PBE0-D3(BJ) run on gaseous Mg(dmamp)2, dmamp: 1-dimethylamino-2-methyl-2-propoxo finished: Mg-O distance (centre to ligand) = 1.879 Å, Mg-N distance (centre to ligand) = 2.171 Å, intrinsic atomic orbital charge on the central Mg = 1.63 e, Bader charge on the central Mg = 1.72 e
ωB97X-D3(BJ) run on gaseous Mg(OH)(OtBu), name: (tert-butoxo)(hydroxo)magnesium finished: Mg-O distance (center to ligand) = 1.762 Å, O-Mg-O angle = 180 degrees
ωB97X-D3(BJ) run on gaseous Mg(O2CH)⁺, singlet, cation of: (formato)magnesium finished: Mg-O distance (center to ligand) = 1.931 Å, O-Mg-O angle = 69 degrees
PBE0-D3(BJ) run on gaseous Mg(OMe)2 finished: Mg-O distance (centre to ligand) = 1.756 Å, intrinsic atomic orbital charge on the central Mg = 1.76 e, Bader charge on the central Mg = 1.77 e